Computed values

crystal & system & method & remark & result \\
\hline
outward diffusion of C at the Al/Ni-terminated NiAl(110) surface & 1.4 C atoms/nm², from its most stable site up to 2.15 Å deep to that on the surface & r²SCAN+rVV10 on rescaled rev-vdW-DF2 geometries & not checked against measurements & effective barrier for the overall process, ZPE not included 0.04 eV \\
vacuum-separated Hf$_{0.5}$Zr$_{0.5}$O$_{2}$ (011) slab containing 8 cation layers and constructed from the monoclinic structure (space group P21/c) & Hf and Zr on alternate atomic planes, top and bottom surfaces each with 1 × (2 F in place of one O) per 38 Å² cell & r²SCAN+rVV10 & the same calculation in HSE06 missed its lab check; the k-mesh can miss a band edge & ionisation energy I from bulk E$_{v}$ at the face with higher E$_{vac}$ 8.27 eV; ionisation potential from the bulk valence band maximum at the lower-vacuum-level face 8.23 eV \\